r2SCAN predicts that a Ga atom (bonded to 4 O at 1.83 to 1.95 Å) in amorphous oxide of Ga and Zn in the atomic ratio 1:2 (defect-free, quenched sample 7) (remark: such values missed their lab check; a learned potential made the glass; the sign means little, as η is near 1) has a ⁷¹Ga C_Q of -12.4 MHz and a quadrupolar asymmetry of 0.96.